First-principles data

Calculations on the gallium lutetium oxide Ga₃LuO₆ in No. 8 with PBEsol yield a mean Lu-site bond distance (CN = 6) of 2.167 Å.